Simulation summary

crystal & functional & activation energy from the adsorbed reactant [eV] \\
\hline
AlBrCl_ads → AlBr_ads + Cl_ads on aluminum-terminated Al3Ti(110) & RPBE//rev-vdW-DF2 & 0.35 \\